* Ga8Ag3Er3 [Immm]: r2SCAN meta-GGA percent change in lattice parameter a per 1% change in volume 0.28, percent change in lattice parameter b per 1% change in volume 0.33, % change in c per 1% change in cell volume 0.39
* Ca2V3O8 [C2/m]: r2SCAN+U percent change in lattice parameter a per 1% change in volume 0.42, percent change in lattice parameter b per 1% change in volume 0.36, % change in c per 1% change in cell volume 0.24
* R-Nb2O5 [C2/m]: r2SCAN meta-GGA percent change in lattice parameter a per 1% change in volume 0.22, percent change in lattice parameter b per 1% change in volume 0.28, % change in c per 1% change in cell volume 0.50
* β-Sn [I4_1/amd]: r2SCAN meta-GGA percent change in lattice parameter a per 1% change in volume 0.34, % change in c per 1% change in cell volume 0.33
* PtTe [R-3m]: r2SCAN+rVV10 percent change in lattice parameter a per 1% change in volume 0.13, % change in c per 1% change in cell volume 0.74
* Ga3CuP2Se2 [P-4m2]: r2SCAN meta-GGA percent change in lattice parameter a per 1% change in volume 0.33, % change in c per 1% change in cell volume 0.33
* RhAs2 [P2_1/c]: r2SCAN meta-GGA percent change in lattice parameter a per 1% change in volume 0.33, percent change in lattice parameter b per 1% change in volume 0.29, % change in c per 1% change in cell volume 0.30
* Mg3Ba2Si4 [C2/m]: r2SCAN meta-GGA percent change in lattice parameter a per 1% change in volume 0.37, percent change in lattice parameter b per 1% change in volume 0.33, % change in c per 1% change in cell volume 0.30
* B4 MgSe: r2SCAN+rVV10 percent change in lattice parameter a per 1% change in volume 0.33, % change in c per 1% change in cell volume 0.34
* RhSi [P21/c]: r2SCAN meta-GGA percent change in lattice parameter a per 1% change in volume 0.19, percent change in lattice parameter b per 1% change in volume 0.08, % change in c per 1% change in cell volume 0.49
* BiInS3 [P21/m]: r2SCAN+rVV10 percent change in lattice parameter a per 1% change in volume 0.38, percent change in lattice parameter b per 1% change in volume 0.18, % change in c per 1% change in cell volume 0.41
* Mg3ZnO4 [Cmmm]: r2SCAN meta-GGA percent change in lattice parameter a per 1% change in volume 0.33, percent change in lattice parameter b per 1% change in volume 0.33, % change in c per 1% change in cell volume 0.33
* GaCsS3 [P2_1/c]: r2SCAN+rVV10 percent change in lattice parameter a per 1% change in volume 0.44, percent change in lattice parameter b per 1% change in volume 0.29, % change in c per 1% change in cell volume 0.26
* MoNbO4 [Cmmm]: r2SCAN+U percent change in lattice parameter a per 1% change in volume 0.32, percent change in lattice parameter b per 1% change in volume 0.46, % change in c per 1% change in cell volume 0.22
* Ba6Os2ON6 [R-3]: r2SCAN meta-GGA percent change in lattice parameter a per 1% change in volume 0.24, % change in c per 1% change in cell volume 0.52
* GaTe [R3m]: r2SCAN+rVV10 percent change in lattice parameter a per 1% change in volume 0.15, % change in c per 1% change in cell volume 0.69